crystal & symmetry & system & functional & ionization potential (IP) [eV] \\
\hline
monoclinic ZrO2 & P21/c, No. 14 & (001) surface plane, 8.0 Å thin film & PBE0@PBE & 8.75 \\